Simulation summary

Task: estimate the r2SCAN result for TaRuCu4 in F-43m.
Answer: bulk modulus K 222 GPa

Task: estimate the SevenNet-0 (machine-learned potential) result for Lu2Zr2S7 in Fd-3m (on the lattice of La2Zr2S7).
Answer: bulk modulus K 56 GPa

Q: What does PBEsol give for La2MnIr3P4 in P-4m2?
A: The bulk modulus K is 181 GPa.

Task: estimate the MACE-MPA-0 (machine-learned potential) result for Zr2Al2C3 in C2/m.
Answer: bulk modulus K 175 GPa

Q: What does r²SCAN+rVV10 give for Sc2Se2S in R3m?
A: The bulk modulus K is 38 GPa.

Q: What does HSE06 give for CaAg6Pb2 in P4/mmm?
A: The bulk modulus K is 53 GPa.

Task: estimate the SevenNet-l3i5 (machine-learned potential) result for Cu5PtNi2 in I4/mmm.
Answer: bulk modulus K 170 GPa

Q: What does PBEsol give for MgPd5Sn in P4/mmm?
A: The bulk modulus K is 143 GPa.